Ag1 As1 Ba4 Te2 [I4/mmm, No. 139] was studied in DFT-r2SCAN, where its ρ equals 4.85 g cm⁻³, its ΔE vs. competing phases equals 91 meV atom⁻¹ and its cohesive energy of the solid equals 3.75 eV atom⁻¹. Within DFT-r2SCAN, Li5Cr2H13 [C2/m] is found to have a ρ of 1.60 g cm⁻³, a ΔE vs. competing phases of 39 meV atom⁻¹ and a cohesive energy of the solid of 2.50 eV atom⁻¹.